compound; space group; functional; V/N [Å3/atom]
Sc2GaAlN4; Imm2; MACE-MPA-0+D3(BJ) (machine-learned potential); 10.2
tetragonal Cl6PRbSn2; P4/mmm; DFT-PBEsol; 30.0